Computed values

crystal  space group  system  functional  remark  result
cubic elemental silicon  Fd-3m, No. 227  Ta interstitial at the 90° Shockley partial dislocation, Burgers vector 1/6⟨112⟩, line along ⟨110⟩, glide plane (111), core structure: glide set, with the double-period reconstruction, one defect per 15.4 Å of line  HSE06 on r2SCAN geometries  the same calculation in r2SCAN missed its lab check  defect–dislocation interaction energy at defect charge q = 0, with attraction counted as positive 0.83 eV; defect–dislocation interaction energy at defect charge q = +1, with attraction counted as positive 0.78 eV; defect–dislocation interaction energy at defect charge q = -1, with attraction counted as positive 0.88 eV
cubic germanium  Fd-3m, No. 227  Ge-site Ga impurity at the 90-degree Shockley partial dislocation, Burgers vector 1/6⟨112⟩, line along ⟨110⟩, glide plane (111), core structure: glide set, with the double-period reconstruction, one defect per 16.1 Å of line  DFT (r2SCAN)  this method missed its lab check in Si  segregation energy to the dislocation with EF at VBM + 0.02 eV, sign chosen so that positive means attraction 0.24 eV; segregation energy to the dislocation with EF at VBM + 0.24 eV, sign chosen so that positive means attraction 0.24 eV
hexagonal gallium mononitride  P6₃mc, No. 186  substitutional Sn on the Ga site at a mixed-type threading dislocation with b = a + c, Burgers vector 1/3⟨11-23⟩, line along [0001], glide plane (1-100), lowest core structure found, one defect per 10.4 Å of line  HSE06 on r2SCAN geometries  the same calculation in r2SCAN missed its lab check in Si; may not be converged with the cell's size; the clean core glided as it trapped holes  segregation energy to the dislocation with EF at VBM + 1 eV, sign chosen so that positive means attraction 0.90 eV; segregation energy to the dislocation with EF at VBM + 2.79 eV, sign chosen so that positive means attraction 2.25 eV
hexagonal carborundum  P6₃mc, No. 186  vanadium replacing silicon at the carbon-core 30° Shockley partial basal dislocation, 4H polytype, Burgers vector 1/3⟨1-100⟩, line along ⟨11-20⟩, glide plane (0001), core structure: glide set, with its core atoms paired along the line, one defect per 12.3 Å of line  dielectric-dependent r2SCAN hybrid on r2SCAN geometries  the same calculation in r2SCAN missed its lab check in Si  defect–dislocation interaction energy at defect charge q = 0, with attraction counted as positive 0.77 eV
cubic gallium monoarsenide  F-43m, No. 216  Mg_Ga substitutional defect at a 90° Shockley partial with As core, Burgers vector 1/6⟨112⟩, line along ⟨110⟩, glide plane (111), core structure: glide set, with the double-period reconstruction, one defect per 16.0 Å of line  HSE06 on r2SCAN geometries  the same calculation in r2SCAN missed its lab check in Si; includes the potential of a charged line, which depends on the cell  segregation energy to the dislocation with EF at VBM + 0.25 eV, sign chosen so that positive means attraction 0.79 eV; segregation energy to the dislocation with EF at VBM + 1.11 eV, sign chosen so that positive means attraction 0.79 eV
cubic elemental rhodium  Fm-3m, No. 225  Cl_i at the pure edge dislocation, b = (1/2)⟨110⟩,, Burgers vector 1/2⟨110⟩, line along ⟨112⟩, glide plane (111), one defect per 9.3 Å of line  RPBE on PBEsol geometries  the same calculation in r2SCAN missed its lab check in other metals  dislocation binding energy Eb (Eb > 0 means attraction) 3.31 eV
Mo  Im-3m  Os on Mo's site at the 1/2⟨111⟩ screw dislocation, Burgers vector 1/2⟨111⟩, line along ⟨111⟩, one defect per 8.1 Å of line  DFT (PBEsol)  the same calculation in r2SCAN missed its lab check in other metals  dislocation binding energy Eb (Eb > 0 means attraction) 0.47 eV
hexagonal elemental ruthenium  P6₃/mmc, No. 194  W substituting for Ru at the basal ⟨a⟩ edge dislocation, Burgers vector 1/3⟨11-20⟩, line along ⟨1-100⟩, glide plane (0001), one defect per 9.3 Å of line  DFT (PBEsol)  the same calculation in r2SCAN missed its lab check in other metals  dislocation binding energy Eb (Eb > 0 means attraction) 0.42 eV
cubic elemental tantalum  Im-3m, No. 229  tantalum vacancy at the screw dislocation with b = 1/2⟨111⟩, Burgers vector 1/2⟨111⟩, line along ⟨111⟩, one defect per 8.5 Å of line  DFT (PBEsol)  the same calculation in r2SCAN missed its lab check  dislocation binding energy Eb (Eb > 0 means attraction) 0.56 eV
cubic iridium  Fm-3m, No. 225  substitutional Ta on the Ir site at the 1/2⟨110⟩ 60° dislocation, Burgers vector 1/2⟨110⟩, line along ⟨110⟩, glide plane (111), one defect per 8.1 Å of line  r2SCAN on PBEsol geometries  this method missed its lab check in other metals  dislocation binding energy Eb (Eb > 0 means attraction) 0.56 eV
Ni  Fm-3m  Mn on Ni's site at the 1/2⟨110⟩ edge dislocation, Burgers vector 1/2⟨110⟩, line along ⟨112⟩, glide plane (111), one defect per 8.7 Å of line  r2SCAN on RPBE geometries  this method missed its lab check  dislocation binding energy Eb (Eb > 0 means attraction) 0.26 eV